Calculated properties

| formula | method | dopant-induced volume change ΔV [Å^3] | energy retained once the dopant has been removed [eV] | absolute residual volume change after dopant removal [Å^3] |
|---|---|---|---|---|
| P for Si in plane 1 (site 1, with 4 Si as neighbours) at a contact of amorphous Pt0.50Si0.50 on Si, sample 1 | DFT (r2SCAN) | -0.990 | 0.00057 | 0.092 |